DFT results

Q: What does HSE06 hybrid DFT give for BaAg2SiSe4 (space group I-42m)?
A: The calculated Eg (direct) is 1.84 eV.

Task: estimate the r2SCAN meta-GGA result for InO (space group I4/mmm).
Answer: κph,a (300 K, r2SCAN BTE) 25.16 W/m·K, BTE-calculated b-direction phonon thermal conductivity κph at room temperature in r2SCAN 25.16 W/m·K, phonon thermal conductivity along the c axis at room temperature from r2SCAN Boltzmann transport calculations 20.37 W/m·K, r2SCAN BTE mean free path Λ50 at 50% thermal conductivity accumulation at room temperature 122.0 nm, lattice contribution to the thermal conductivity at room temperature (directional average, single isotope per element, r2SCAN + BTE) 23.59 W/m·K and four-phonon scattering fraction for heat-carrying modes at room temperature from the Boltzmann transport equation with r2SCAN 6.1 %

Task: estimate the linear response in r2SCAN result for DyNiGa4 (space group Cmcm).
Answer: electron-phonon coupling parameter λel-ph 0.43

Task: estimate the r2SCAN+rVV10 result for Ag2HgSnTe3S (space group Cm).
Answer: DOS effective mass of electrons mde 0.10 mₑ, DOS effective mass md* for holes 1.09 mₑ, minimum energy separation to the next conduction band for states near the CBM 1.40 eV, smallest principal value of the conduction-band effective mass tensor 0.10 mₑ, electron effective mass in the heaviest direction 0.15 mₑ and energy separation between the CBM and the opposite-spin conduction band edge 0.00 eV

Task: estimate the HSE06 hybrid DFT result for CaCdSe2 (space group Pmn21).
Answer: calculated Eg (direct) 2.67 eV and calculated Eg (with SOC) 2.56 eV

Task: estimate the Boltzmann equation in the hybrid HSE06 result for Ti2VO4 (space group Fdd2).
Answer: wave-like tunneling fraction of κL at room temperature from the Boltzmann transport equation with HSE06 4.96 % and average frequency-normalised phonon broadening at room temperature at the HSE06 level 1.4 %

Task: estimate the r2SCAN meta-GGA result for the (011) Sr2Au5Zn5 surface (space group Cmmm).
Answer: E_vac − EF 3.8 eV

Task: estimate the r2SCAN with the coupling to phonons result for ZrRu3B (space group Pm-3m).
Answer: Sommerfeld coefficient γ (r2SCAN, SOC-corrected where applicable) 6.07 mJ/(mol K²)

Task: estimate the r2SCAN, Reuss's bound at 300 K result for TiNb2C2 (space group R-3m).
Answer: r2SCAN Reuss-averaged bulk modulus at room temperature 228.6 GPa

Q: What does HSE06 hybrid DFT give for HgGeTeO6 (space group P312)?
A: The magnetic moment is 0.0 μ_B/atom.

Task: estimate the r2SCAN meta-GGA result for ScNiSi (space group Pnma).
Answer: spectral bandwidth of optical hyperbolicity 0.00 eV, CIE 1976 a,b chroma 5, L* 74, color coordinate a* 3, b* component in CIE L*a*b* color space 4 and minimum principal-axis plasma energy ħω_p,min 2.43 eV

Q: What does r2SCAN+rVV10 give for the (11-20) CdGa4As4S surface (space group R3m)?
A: The ionization potential (IP) is 5.3 eV.